DFT results

Formula	Case	Theory	Remark	Result
otherwise H-passivated Si(001)-(2 × 1) surface	reaction Si2Cl6(g) → Si2Cl5* + Cl* (dissociative adsorption) at the two atoms of one dimer (bare Si and bare Si), A_cell = 2.36 nm²	transition-state theory on r2SCAN+rVV10	this method missed its lab check on barriers	log10 of the rate of crossing the barrier in s⁻¹ (from the gas at 1 Torr, per free site, 400 °C) 1.3; log10 of the rate of crossing the barrier in s⁻¹ (from the gas at 1 Torr, per free site, 600 °C) 1.0; log10 of the rate of crossing the barrier in s⁻¹ (from the gas at 1 Torr, per free site, 800 °C) 0.9; log10 of the rate of crossing the barrier in s⁻¹ (from the gas at 1 Torr, per free site, 1000 °C) 0.8; log10 of the rate constant of crossing the barrier in s⁻¹ (from the adsorbed state, 400 °C) 10.3; log10 of the rate constant of crossing the barrier in s⁻¹ (from the adsorbed state, 600 °C) 10.7
chlorinated monoclinic HfO2(-111), with 9.2 Cl per nm²	ligand transfer Cl* + Hacac → acac* + HCl, which hands acac to a top Hf atom (originally bonded to 4 O and 3 Cl), 1.31 nm² cell	transition-state theory on ωB97M-V//r2SCAN+rVV10	r2SCAN+rVV10 missed its lab check on barriers; a higher saddle may lie on the way; a lower path may exist; includes the strain of a crowded layer	log10 of the rate of crossing the barrier in s⁻¹ (from the gas at 1 Torr, per free site, 150 °C) -9.5; log10 of the rate of crossing the barrier in s⁻¹ (from the gas at 1 Torr, per free site, 250 °C) -7.7; log10 of the rate of crossing the barrier in s⁻¹ (from the gas at 1 Torr, per free site, 350 °C) -6.4; log10 of the rate constant of crossing the barrier in s⁻¹ (from the adsorbed state, 150 °C) -4.0; log10 of the rate constant of crossing the barrier in s⁻¹ (from the adsorbed state, 250 °C) -0.9; log10 of the rate constant of crossing the barrier in s⁻¹ (from the adsorbed state, 350 °C) 1.2
H-covered Si(001)-2×1	reaction GaCl3(g) + H* → GaCl2* + HCl(g) (exchange with a surface group; the two bonds swap partners) at a surface Ge atom next to Ge, in-plane supercell area 2.36 nm²	transition-state theory on RPBE//r2SCAN+rVV10	not checked against measurements	log10 of the rate of crossing the barrier in s⁻¹ (from the gas at 1 Torr, per free site, 400 °C) -7.1; log10 of the rate of crossing the barrier in s⁻¹ (from the gas at 1 Torr, per free site, 600 °C) -4.8; log10 of the rate of crossing the barrier in s⁻¹ (from the gas at 1 Torr, per free site, 800 °C) -3.4; log10 of the rate of crossing the barrier in s⁻¹ (from the gas at 1 Torr, per free site, 1000 °C) -2.4
α-cristobalite SiO2(101) with 4.9 single silanols per nm²	reaction O-WF5* + H2O2 → O-WF4(OOH)* + HF (co-reactant's ligand exchange; following O-H* + WF6 → O-WF5* + HF; the grafted W is bonded to one O of the surface), 1.63 nm² cell	transition-state theory on rev-vdW-DF2//r2SCAN+rVV10	r2SCAN+rVV10 missed its lab check on barriers; a lower path may exist; the products lie above the transition state	log10 of the rate of crossing the barrier in s⁻¹ (from the gas at 1 Torr, per free site, 100 °C) -3.0; log10 of the rate of crossing the barrier in s⁻¹ (from the gas at 1 Torr, per free site, 200 °C) -2.5; log10 of the rate of crossing the barrier in s⁻¹ (from the gas at 1 Torr, per free site, 300 °C) -2.2; log10 of the rate of crossing the barrier in s⁻¹ (from the gas at 1 Torr, per free site, 400 °C) -2.0; log10 of the rate constant of crossing the barrier in s⁻¹ (from the adsorbed state, 100 °C) -0.2; log10 of the rate constant of crossing the barrier in s⁻¹ (from the adsorbed state, 200 °C) 2.0